Computed values

Q: What does r2SCAN meta-GGA give for silicon carbide [P6_3/mmc] (cell parameters taken from GeC) (remark: doubtful)?
A: The direction-averaged hole mass mh (harmonic mean) is 0.501 m_e.
In the lab, unstrained SiC (phase not stated) shows a hole mass of 1 m_e (mean value).